First-principles data

[scalar-relativistic MP2] isolated neutral Co–Nb diatomic system, zero of energy at infinitely separated atoms, lowest electronic state obtained (remark: not checked against measurements): pair potential V(r) at r = 0.3 Å = 7269.0 eV, pair potential V(r) at r = 0.35 Å = 4848.9 eV, pair potential V(r) at r = 0.4 Å = 3378.9 eV, pair potential V(r) at r = 0.45 Å = 2412.8 eV, pair potential V(r) at r = 0.5 Å = 1760.3 eV, pair potential V(r) at r = 0.6 Å = 985.6 eV
[optB88-vdW//rev-vdW-DF2] reaction MoCl4* + Al* → MoCl3* + AlCl* on the Mo(110) surface (remark: this method puts whole depositions too far uphill): energy of reaction with all species adsorbed separately = 0.54 eV
[r2SCAN+rVV10] bare Ag(111), etch step SF6(g) → 3 F (each on 2 Ag) + SF3 (near the surface, with no covalent bond to it), where the SF3 is held as a cation (SF6 breaking its S-F bond), 1.15 nm² cell (remark: not checked against measurements; a structure isn't fully relaxed): intrinsic barrier from the adsorbed state = 0.44 eV, transition-state energy vs. reactants at infinite separation = 0.17 eV, reverse activation energy = 1.91 eV, Ea,overall (largest rise from any state to a later one) = 0.44 eV
[r2SCAN+rVV10] clean Si(001)-(2×1) surface, reaction NH3(g) → NH2* + H* (dissociative adsorption) at the two atoms of one dimer (bare Si and bare Si), surface supercell of 2.36 nm²: zero-point energy correction to the activation energy from the adsorbed state = -0.20 eV, zero-point vibrational contribution to the energy of the activated complex, relative to the separated reactants = -0.06 eV, ZPE(adsorbed state before reaction) − ZPE(separated reactants) = 0.14 eV, zero-point energy correction to the reaction energy from the separated reactants to the product = 0.00 eV
[optB88-vdW//rev-vdW-DF2] the reaction Zn(C2H5)2F* + WF5* → W(C2H5)F5* + Zn(C2H5)F* on W(110) (remark: the same calculation in rev-vdW-DF2 missed its lab check; an adsorbate has partly split; a reactant or product has no intact minimum; further bonds break past the saddle): activation energy relative to the separately adsorbed reactants = 0.99 eV
[r²SCAN] Y,Ta co-doped antipolar orthorhombic Pbca Hf0.5Zr0.5O2 with 6.25% Y and 6.25% Ta on the cation sites, fully relaxed, single Hf14Zr14Y2Ta2O64 SQS (remark: not checked against measurements): pseudocubic short-axis length = 5.036 Å, bpc (apc ≤ bpc ≤ cpc) = 5.091 Å, longest edge of the pseudocubic cell = 5.252 Å
[optB88-vdW//rev-vdW-DF2] MoO(NH2)Cl2* decomposition to MoO(NH)Cl2* + H* over Mo/N-terminated β-Mo2N(001) (remark: the same calculation in rev-vdW-DF2 missed its lab check): transition-state energy relative to the adsorbed reactant = 1.42 eV
[transition-state theory on optB88-vdW//r2SCAN+rVV10] amorphous WO3 with 4.1 OH per nm² (a model of tungsten's native oxide), carrying the product of O-H* + Ru(EtCp)2 → O-Ru(EtCp)* + EtCpH, H2 adsorbed, supercell area of 1.46 nm² (remark: not checked against measurements; one patch of a glass that a learned potential made): molecular desorption activation energy from the local Arrhenius slope at 250 °C = 0.24 eV, log10 of the rate constant for non-dissociative desorption in s⁻¹ at 150 °C = 12.4, log10 of the rate constant for non-dissociative desorption in s⁻¹ at 250 °C = 13.0
[GGA-PBEsol] a 2-atom Ni cluster on α-cristobalite SiO2(101) with 4.9 single silanols per nm², unreacted with the surface (remark: the same calculation in r2SCAN+rVV10 missed its lab check; may include a change of the surface itself; rests on an intact structure that is metastable against reacting with the surface): energy of the heaped or upright form less the flat-lying form = -0.11 eV
[GGA-PBEsol] SrTiO3 (perovskite, 8 f.u. cell, 4 Ca in place of Sr), orthorhombic Pmm2, single special quasirandom structure, stress-free, pseudocubic axes a ≤ b ≤ c (remark: not checked against measurements): cell length a = 3.832 Å, cell parameter along the b axis = 3.839 Å, cell length c = 3.918 Å, cell volume divided by the number of formula units = 57.65 Å^3
[ωB97M-V/C-PCM//B3LYP-D4] the aqueous cleavage of the Si-N bond of Si(OH)3-NH2 (a cluster model of silicon nitride) by NH2O⁻, 3 further explicit waters, etchant at 1 mol/L, associative path (remark: this method missed its lab check; the change with temperature is unreliable; ωB97M-V's Si-N barriers are far below those from measured etch rates): log10(k_Eyring/s⁻¹) per bond at 80 °C with 1 mol/L etchant = 6.5
[CCSD(T)//ωB97X-D3(BJ)] gas-phase ion-pair formation e⁻ + MoO2(OMe)2 → MoO2(OMe)⁻ + OCH3⁺ (rearranged) + e⁻ (remark: not checked against measurements; some of this molecule's thresholds have a large triples correction): thermochemical threshold Eth(0 K) = 9.48 eV